1. La2TiZnBi2O2 in P-4m2: GGA-PBEsol electronic DOS in a window of about ±0.4 eV centered on the Fermi energy 0.602 states/eV per atom
2. Hf2S in P-3m1, Zr substituting for Hf, 1 in 18: r²SCAN electronic DOS in a window of about ±0.4 eV centered on the Fermi energy 0.299 states/eV per atom
3. Pd3B in Pnma, Ag substituting for Pd (13-fold site), 1 in 24: rev-vdW-DF2 electronic DOS in a window of about ±0.4 eV centered on the Fermi energy 0.384 states/eV per atom
4. Hf₂TaNbC₄ in R3̄m, rhombohedral, neutral V_Ta, 32-atom simulation cell: SOGGA11 (remark: doubtful: the average over energy may be far from the value at the Fermi level itself, and can even change the other way) electronic DOS in a window of about ±0.4 eV centered on the Fermi energy 0.292 states/eV per atom
5. Mo₂SiGe₃ in Cm, monoclinic: LDA electronic DOS in a window of about ±0.4 eV centered on the Fermi energy 0.218 states/eV per atom
6. ScNb₂Rh₉ in P4/mmm, tetragonal: r²SCAN electronic DOS in a window of about ±0.4 eV centered on the Fermi energy 0.756 states/eV per atom
7. TaNbCo₃Cu in R3m, rhombohedral: revTPSS electronic DOS in a window of about ±0.4 eV centered on the Fermi energy 1.327 states/eV per atom
8. TaMo₃Se₇Te in P3m1, trigonal, neutral Se_Mo (site 2 of 3), 36-atom simulation cell: SG4 electronic DOS in a window of about ±0.4 eV centered on the Fermi energy 0.339 states/eV per atom
9. In₃Ga₃N₅As in Cm, monoclinic, C_N (site 4 of 5), substituted fraction x = 1/15: HSE12s electronic DOS in a window of about ±0.4 eV centered on the Fermi energy 0.030 states/eV per atom
10. Au₆AgSn in P6̄m2, hexagonal: GGA-PBEsol electronic DOS in a window of about ±0.4 eV centered on the Fermi energy 0.288 states/eV per atom
11. ZrCuAl₂ in C2/m, monoclinic, neutral V_Zr (20-fold site), 36-atom simulation cell: HSE electronic DOS in a window of about ±0.4 eV centered on the Fermi energy 0.255 states/eV per atom
12. Mg₅Pd₆Sn in P2/m, monoclinic, Zn_Pd (next to 7 Mg, 6 Pd and 1 Sn), substituted fraction x = 1/12: r²SCAN+D3(BJ)+SOC electronic DOS in a window of about ±0.4 eV centered on the Fermi energy 0.340 states/eV per atom
13. Ba₂GeTe₅ in Cm, monoclinic, neutral V_Te (site 2 of 4), 32-atom simulation cell: optB88-vdW electronic DOS in a window of about ±0.4 eV centered on the Fermi energy 0.139 states/eV per atom
14. CaIrGa₃ in I4mm, tetragonal, neutral V_Ga (5-fold site), 25-atom simulation cell: optB88-vdW electronic DOS in a window of about ±0.4 eV centered on the Fermi energy 0.472 states/eV per atom
15. V₆IrGe in Pm3̄, cubic, neutral Va_Ir, 32-atom simulation cell: rev-vdW-DF2 electronic DOS in a window of about ±0.4 eV centered on the Fermi energy 1.118 states/eV per atom
16. CaW₂B₆ in Immm, orthorhombic, neutral V_B (3-fold site), 27-atom simulation cell: rMS-RPBEl electronic DOS in a window of about ±0.4 eV centered on the Fermi energy 0.305 states/eV per atom